Simulation summary

Within PET-MAD-S 1.6+D3(BJ) (machine-learned potential), a (1 0 0) slab of K₂PtH₄ (P4₂/mnm, tetragonal) (film 8.3 angstroms in thickness) is found to have a surface energy per unit area of 0.35 J/m². A (1 1 0) slab of TiIrO₄ (I4₁md, tetragonal) (film 4.6 angstroms in thickness) was studied in DFT-PBEsol, where its surface energy per unit area equals 1.47 J/m². Within DFT-PBEsol, the (11-20) surface of BaCa2Zn2Ga2 (R-3m) (9.1 Å film) is found to have a surface energy per unit area of 0.84 J/m². A (1 0 1) slab of Y₄Sc₃ (I4/mmm, tetragonal) (film 6.8 angstroms in thickness) was studied in DFT-PBEsol, where its surface energy per unit area equals 1.20 J/m². Within hybrid DFT (HSE06), a (1 0 1) slab of AgCu₄Zn₅ (P4/mmm, tetragonal) (film 11.2 angstroms in thickness) (remark: doubtful: it includes the strain energy of another functional's geometry) is found to have a surface energy per unit area of 1.24 J/m². Within HISS+SOC, the (11-20) surface of Al5As3Sb2 (R3m) (6.2 Å film) (remark: doubtful: it includes the strain energy of another functional's geometry) is found to have a surface energy per unit area of 0.79 J/m². A (0 1 0) slab of Sr₂IrAuIn₄ (Amm2, orthorhombic) (film 11.2 angstroms in thickness) was studied in PET-OMat-S (machine-learned potential), where its surface energy per unit area equals 0.74 J/m². Within hybrid DFT (HSE06), a (112̄0) slab of MgSc₄AgZn₂ (R3̄m, rhombohedral) (film 9.6 angstroms in thickness) (remark: doubtful: it includes the strain energy of another functional's geometry) is found to have a surface energy per unit area of 1.33 J/m². Within hybrid DFT (HSE06), the (001) surface of K2TeBr4I2 (C2/m) (19.3 Å film) is found to have a surface energy per unit area of 0.04 J/m². A (0 0 1) slab of Ag₄Cu (C2/c, monoclinic) (film 9.2 angstroms in thickness) was studied in MEAM (force field), where its surface energy per unit area equals 0.80 J/m². Within hybrid DFT (HSE06), the (010) surface of Ti2N2S (Cmc21) (5.9 Å film) is found to have a surface energy per unit area of 1.20 J/m². The (100) surface of YPtAg2 (I4/mmm) (4.0 Å film) was studied in WC (remark: doubtful: it includes the strain energy of another functional's geometry), where its surface energy per unit area equals 1.58 J/m². A (101̄0) slab of VMoP₂ (P3̄m1, trigonal) (film 8.1 angstroms in thickness) was studied in MS1, where its surface energy per unit area equals 1.74 J/m². The (110) surface of Y2AuZn (Fm-3m) (10.0 Å film) was studied in hybrid DFT (HSE06) (remark: doubtful: it includes the strain energy of another functional's geometry), where its surface energy per unit area equals 1.06 J/m². Within DFT (r2SCAN), a (112̄0) slab of In₂O₃ (R3̄, rhombohedral) (film 11.1 angstroms in thickness) is found to have a surface energy per unit area of 1.34 J/m². Within r2SCAN+SOC, a (1 1 0) slab of V₂MoPd (P4/mmm, tetragonal) (film 6.5 angstroms in thickness) is found to have a surface energy per unit area of 2.33 J/m². Within PET-OMat-S (machine-learned potential), the (10-11) surface of BaGa3 (P63/mmc) (7.3 Å film) is found to have a surface energy per unit area of 0.48 J/m². Within hybrid DFT (HSE06), a (1 1 0) slab of Y₂CuO₄ (Cmce, orthorhombic) (film 4.9 angstroms in thickness) (remark: doubtful: it includes the strain energy of another functional's geometry) is found to have a surface energy per unit area of 1.66 J/m². The (010) surface of Mg2Cu (Fddd) (6.7 Å film) was studied in BEEF-vdW (remark: doubtful: it includes the strain energy of another functional's geometry), where its surface energy per unit area equals 1.02 J/m². Within PET-OMat-S (machine-learned potential), the (10-10) surface of CrGe (P6/mmm) (18.6 Å film) is found to have a surface energy per unit area of 1.65 J/m². Within PET-OMAD-S (machine-learned potential), a (0 1 0) slab of Cd₃HgSeTe₃ (Cm, monoclinic) (film 6.8 angstroms in thickness) is found to have a surface energy per unit area of 0.25 J/m². A (112̄0) slab of PdAuNiSn₂ (P3m1, trigonal) (film 8.7 angstroms in thickness) was studied in DFT-PBEsol, where its surface energy per unit area equals 1.00 J/m². A (112̄0) slab of CaRuO₃ (R3̄c, rhombohedral) (film 8.2 angstroms in thickness) was studied in SevenNet-l3i5 (machine-learned potential), where its surface energy per unit area equals 0.98 J/m². A (1 0 0) slab of YAu (Cmcm, orthorhombic) (film 7.4 angstroms in thickness) was studied in hybrid DFT (HSE06) (remark: doubtful: it includes the strain energy of another functional's geometry), where its surface energy per unit area equals 1.15 J/m². Within DFT-PBEsol, a (101̄0) slab of Hf₂VC₃ (P3̄m1, trigonal) (film 10.9 angstroms in thickness) is found to have a surface energy per unit area of 3.17 J/m². Within rMS-RPBEl, a (0 1 0) slab of AgCdGaTe₃ (Cm, monoclinic) (film 6.7 angstroms in thickness) (remark: doubtful: it includes the strain energy of another functional's geometry) is found to have a surface energy per unit area of 0.15 J/m². The (100) surface of CdZn2SSe2 (I-4m2) (10.0 Å film) was studied in PET-MAD-S 1.6+D3(BJ) (machine-learned potential), where its surface energy per unit area equals 0.56 J/m². Within DFT (r2SCAN), the (001) surface of TiPd2 (I4/mmm) (17.2 Å film) is found to have a surface energy per unit area of 1.80 J/m². A (1 1 0) slab of arsenopyrite-type FeAsTe (film 8.2 angstroms in thickness) was studied in SevenNet-l3i5 (machine-learned potential), where its surface energy per unit area equals 0.95 J/m². Within DFT (r2SCAN), a (0 1 0) slab of ScBi₂S₄Cl (C2/m, monoclinic) (film 3.9 angstroms in thickness) is found to have a surface energy per unit area of 0.30 J/m². Within DFT-PBEsol, a (1 1 0) slab of MgYHgTl (F4̄3m, cubic) (film 15.3 angstroms in thickness) is found to have a surface energy per unit area of 0.78 J/m². Within DFT (r2SCAN), a (1 0 0) slab of NiCu₂Si (I4̄m2, tetragonal) (film 3.6 angstroms in thickness) is found to have a surface energy per unit area of 1.56 J/m².